Q: What does LDA give for Bi₂ScAlO₆ (P6̄m2)?
A: The mean electron effective mass is 0.29 electron masses.

Q: What does mBJ give for ordered K₀.₅Li₀.₅TaO₃ (R3)?
A: The mean electron effective mass is 1.17 electron masses.

Q: What does r2SCAN give for Na2SrSiS4 (I-42m)?
A: The mean electron effective mass is 0.51 electron masses.

Task: estimate the PBEsol result for Pb₂TiSnO₆ (I4/m).
Answer: mean electron effective mass 0.33 electron masses

Q: What does GLLB-SC give for ilmenite-type zinc metagermanate?
A: The mean electron effective mass is 0.27 electron masses.

Q: What does r2SCAN give for Mg3P2 (P-3m1)?
A: The mean electron effective mass is 0.34 electron masses.

Task: estimate the PBE result for rorisite (CaFCl) (P4/nmm) (+3.6% biaxial strain in the (100) plane, other dimensions held).
Answer: mean electron effective mass 0.55 electron masses

Task: estimate the rev-vdW-DF2 result for Re₂O₄Cl₅ (P1) (biaxial ε∥ = +0.75%, (001) plane) (remark: doubtful: the cell isn't fully relaxed).
Answer: mean electron effective mass 4.28 electron masses

Q: What does LDA give for Au₃TaS₂Te₂ (Cmm2) (biaxial ε∥ = -0.8%, (010) plane)?
A: The mean electron effective mass is 0.25 electron masses.

Q: What does PBE+D3(BJ) give for ordered WS₁.₂₅Se₀.₇₅ (P3m1) (biaxial ε∥ = -0.5%, (0001) plane)?
A: The mean electron effective mass is 0.52 electron masses.

Q: What does r2SCAN give for InBN2 (R-3m)?
A: The mean electron effective mass is 0.72 electron masses.

Q: What does PBE give for cubic SrSnO3 (Pm-3m) (+1% uniaxial strain along [111])?
A: The mean electron effective mass is 0.17 electron masses.

Task: estimate the PBE result for a sheet of GeS.
Answer: mean electron effective mass 0.31 electron masses

Task: estimate the PBEsol result for Ga2AlSb3 (Imm2).
Answer: mean electron effective mass 0.03 electron masses

Q: What does PBEsol give for InSc₅N₆ (Cm)?
A: The mean electron effective mass is 0.52 electron masses.

Task: estimate the r2SCAN result for Na₃ScF₂Cl₄ (I4/mmm) (remark: doubtful).
Answer: mean electron effective mass 2.56 electron masses

Q: What does mBJ give for MgCdZn₄O₆ (P2/m) (biaxial ε∥ = +1.6%, (001) plane)?
A: The mean electron effective mass is 0.30 electron masses.

Task: estimate the LDA result for pre-perovskite lead titanate (I4/m) (uniaxially strained by +2% along [001]).
Answer: mean electron effective mass 1.03 electron masses

Q: What does PBE give for YGe₂SbTe₅ (P3m1) (at 2 GPa)?
A: The mean electron effective mass is 0.37 electron masses.

Q: What does mBJ give for MgZn₂Se₃ (P3m1)?
A: The mean electron effective mass is 0.22 electron masses.

Task: estimate the PBEsol result for ordered Ga₀.₅Al₀.₅Sb (Cm).
Answer: mean electron effective mass 0.06 electron masses

Task: estimate the optB88-vdW result for CsAlSeTe (Fmmm).
Answer: mean electron effective mass 0.42 electron masses

Task: estimate the PBEsol result for InSc₃O₆ (Cm).
Answer: mean electron effective mass 0.65 electron masses

Task: estimate the PBE result for Ge3N4 (P31c) (-1% uniaxial strain along [0001]).
Answer: mean electron effective mass 0.24 electron masses

Task: estimate the PBE result for Al2SeS (P-6m2).
Answer: mean electron effective mass 0.50 electron masses

Q: What does r2SCAN give for monoclinic lanthanum tantalate (+1% strain along [010], no Poisson relaxation) (remark: doubtful)?
A: The mean electron effective mass is 0.97 electron masses.

Task: estimate the PBEsol result for ScCdInO4 (R3m).
Answer: mean electron effective mass 0.24 electron masses

Q: What does PBEsol give for GaAlBN₃ (P3m1)?
A: The mean electron effective mass is 0.40 electron masses.

Task: estimate the PBEsol result for NaMgBO3 (C2/c).
Answer: mean electron effective mass 0.46 electron masses

Task: estimate the r2SCAN result for wurtzite MgTe (P63mc) (+0.5% biaxial strain in the (0001) plane).
Answer: mean electron effective mass 0.20 electron masses

Task: estimate the mBJ result for zircon-type calcium chromate (biaxial ε∥ = +1.5%, (001) plane).
Answer: mean electron effective mass 2.42 electron masses

Task: estimate the PBE result for LaYAlGaO₆ (R3) (biaxial ε∥ = +3%, (0001) plane).
Answer: mean electron effective mass 0.53 electron masses